| Crystal | Symmetry | Method | Plasma frequency [eV] | Rms Fermi velocity [×10⁵ m/s] | Resistivity times mean free path [×10⁻¹⁶ Ω m²] | Lowest plasma frequency [eV] | Highest plasma frequency [eV] | Resistivity times mean free path along best axis [×10⁻¹⁶ Ω m²] |
|---|---|---|---|---|---|---|---|---|
| Sc2Fe3Sn | P63/mmc | r²SCAN | 1.32 | 1.75 | 51.0 | 1.29 | 1.38 | 45.1 |